When monoclinic Sc2BaF8 [C2] is calculated with r²SCAN, the hole effective mass at 2 degrees from the direction perpendicular to the bc plane is 5.9 m_0, the hole mass 2° off the c-axis is 23 m_0 and the effective hole mass parallel to b is 24 m_0.
We ran r²SCAN on monoclinic PuSr2K3O6 [C2/m] and found that its effective hole mass parallel to b is 6.9 m_0 and its hole effective mass at 7 degrees from the crystallographic a direction is 19 m_0.
When orthorhombic FeTlI3 [Pnma] is calculated with r2SCAN+U+rVV10, the effective hole mass parallel to b is 0.62 m_0, the a-axis hole effective mass is 0.89 m_0 and the c-axis hole effective mass is 2.2 m_0.
We ran r2SCAN+rVV10 on beta-ZrNBr and found that its hole eff. mass (ab plane) is 1.5 m_0 and its c-axis hole effective mass is 0.62 m_0.
When AcAl2CrO6 [C2/c] is calculated with r2SCAN+U, the effective hole mass parallel to b is 7.1 m_0, the hole effective mass at 2 degrees from the direction perpendicular to the bc plane is 7.5 m_0 and the hole mass 2° off the c-axis is 10 m_0.
When trigonal PtNiCl6 [P-31c] is calculated with r2SCAN+U+rVV10, the hole eff. mass (ab plane) is 6.1 m_0 and the c-axis hole effective mass is 5.8 m_0.
We ran r2SCAN+U on monoclinic CrMnY2O6 [P2_1/c] and found that its effective hole mass parallel to b is 1.7 m_0 and its a-axis hole effective mass is 2.2 m_0.
We ran r2SCAN+rVV10 on hexagonal ordered W0.75Mo0.25Te0.5Se1.5 [P-6m2] and found that its hole eff. mass (ab plane) is 0.60 m_0.
When monoclinic Sn3SrSe4 [Pm] is calculated with r2SCAN+rVV10, the effective hole mass parallel to b is 0.18 m_0, the hole effective mass at 3 degrees from the crystallographic a direction is 0.19 m_0 and the valence-band hole effective mass at an angle of 3° to the reciprocal axis c* is 3.0 m_0.
When monoclinic K2CdN12 [C2/m] is calculated with r²SCAN, the hole mass 2° off the c-axis is 1.3 m_0, the hole effective mass at 2 degrees from the direction perpendicular to the bc plane is 6.7 m_0 and the effective hole mass parallel to b is 9.3 m_0.
We ran r2SCAN+rVV10 on SrHfBr6 [C2/m] and found that its hole mass 3° off the c-axis is 3.1 m_0, its effective hole mass parallel to b is 3.6 m_0 and its hole effective mass at 3 degrees from the direction perpendicular to the bc plane is 6.2 m_0.
We ran r2SCAN+rVV10 on rhombohedral RaCs6Br8 [R-3] and found that its hole eff. mass (ab plane) is 9.3 m_0.